DFT results

## the gas-phase dissociative ionization e⁻ + SnH2(PH3) → SnH(PH3) + H⁺ + 2 e⁻
PBE0-D3(BJ)//ωB97X-D3(BJ) results
remark: not checked against measurements
thermodynamic threshold (T = 0 K): 16.20 eV

## electron-attachment-induced fragmentation of vapor-phase Si(GeH3)Cl3 into Si(GeH3)Cl2⁻ and neutral Cl
B2GP-PLYP-D3(BJ)//ωB97X-D3(BJ) results
remark: not checked against measurements
thermodynamic threshold (T = 0 K): 2.06 eV

## gas-phase dissociative ionization e⁻ + TaCl3(NEtMe) → TaCl2(NEtMe) + Cl⁺ + 2 e⁻
B2GP-PLYP-D3(BJ)//ωB97X-D3(BJ) results
remark: not checked against measurements; a ground state's spin is unsure
thermodynamic threshold (T = 0 K): 17.59 eV

## gas-phase dissociative ionization e⁻ + GeCl3(OiPr) → GeCl2(OiPr) + Cl⁺ + 2 e⁻
ωB97M-V//ωB97X-D3(BJ) results
remark: not checked against measurements
thermodynamic threshold (T = 0 K): 16.86 eV

## electron attachment to an isolated CH2(SiH3)2 molecule with dissociation into neutral CH2SiH3 and the SiH3⁻ anion, parent molecule: 1,3-disilapropane
CCSD(T)//ωB97X-D3(BJ) results
remark: not checked against measurements
thermodynamic threshold (T = 0 K): 2.33 eV

## gas-phase dissociative ionization e⁻ + Sn(nBu)Cl2 → SnCl2 + nBu⁺ (rearranged) + 2 e⁻
B2GP-PLYP-D3(BJ)//ωB97X-D3(BJ) results
remark: not checked against measurements
thermodynamic threshold (T = 0 K): 7.90 eV

## the gas-phase dissociative ionization e⁻ + HfF2Cl2 → HfFCl2 + F⁺ + 2 e⁻
r2SCAN-D4//ωB97X-D3(BJ) results
remark: not checked against measurements
thermodynamic threshold (T = 0 K): 24.40 eV

## gas-phase dissociative ionization e⁻ + Ru(allyl)Cl(CO) → RuCl(CO) + allyl⁺ + 2 e⁻
PBE0-D3(BJ)//ωB97X-D3(BJ) results
remark: not checked against measurements; a ground state's spin is unsure
thermodynamic threshold (T = 0 K): 11.37 eV

## dissociative electron capture by gaseous RuO2F to give RuOF + O⁻
B2GP-PLYP-D3(BJ)//ωB97X-D3(BJ) results
remark: not checked against measurements; a ground state's spin is unsure; spin-contaminated
thermodynamic threshold (T = 0 K): 3.70 eV

## gas-phase dissociative electron attachment e⁻ + TiCl2(NEt2) → TiCl(NEt2)⁻ (rearranged) + Cl
r2SCAN-D4//ωB97X-D3(BJ) results
remark: not checked against measurements
thermodynamic threshold (T = 0 K): 4.39 eV

## the gas-phase ion-pair formation e⁻ + AlH(iPr) → AlH⁻ + iPr⁺ + e⁻
B2GP-PLYP-D3(BJ)//ωB97X-D3(BJ) results
remark: not checked against measurements
thermodynamic threshold (T = 0 K): 8.75 eV

## gas-phase dissociative electron attachment e⁻ + SnCl3(OEt) → SnCl2(OEt) + Cl⁻
PBE0-D3(BJ)//ωB97X-D3(BJ) results
remark: not checked against measurements
thermodynamic threshold (T = 0 K): -0.01 eV